Formula & Method & Remark & Result \\
\hline
P-6m2 InSe(0001) on F-43m BeS(111)B & r²SCAN+rVV10 & - & work of separation W_sep 0.354 J/m^2; minimum interfacial distance 2.38 Å; interface dipole potential step ΔV -1.17 eV \\
NaTl-type LiGa (110)/cubic CdSe (110) junction, coincidence cell 2 & r²SCAN+rVV10 & this method failed a lab check: work of separation & work of separation W_sep 0.999 J/m^2 \\
tetragonal ZrO2 (100)/cubic Lu2O3 (110) junction & r²SCAN+rVV10 & - & work of separation W_sep 3.37 J/m^2; minimum interfacial distance 2.09 Å; interface dipole potential step ΔV 0.563 eV \\
hexagonal WB2 (10-12)/hexagonal WC (10-10) junction, coincidence cell 2 & r²SCAN+rVV10 & - & work of separation W_sep 4.00 J/m^2; minimum interfacial distance 1.58 Å; contact potential difference -0.681 eV \\
bcc Li (110)/rhombohedral Pd20Te7 (11-20) junction & r²SCAN+rVV10 & - & work of separation W_sep 2.28 J/m^2; minimum interfacial distance 2.48 Å; contact potential difference -1.48 eV \\
hexagonal Re (10-10)/orthorhombic GeSe (100) junction & r²SCAN+rVV10 & this method failed a lab check: work of separation & work of separation W_sep 2.51 J/m^2 \\
rhombohedral TlBiTe2 (0001)/rhombohedral CaGa2As2 (10-14) junction & r²SCAN+rVV10 & - & work of separation W_sep 0.381 J/m^2; minimum interfacial distance 2.94 Å; interface dipole potential step ΔV -0.256 eV \\
Ibam SiS2(110) on P42/mnm SnO2(100), fit 2 & r²SCAN+rVV10 & - & work of separation W_sep 0.183 J/m^2; minimum interfacial distance 2.80 Å; interface dipole potential step ΔV -0.360 eV \\